First-principles data

CaCrF6 (R-3), bismuth replacing calcium, sublattice concentration 1/4; r2SCAN meta-GGA; lattice constant a: 5.287 Å; lattice constant c: 14.28 Å; mean distance from the doped site to its 6 nearest neighbours: 2.271 Å; change in volume per atom: 0.642 %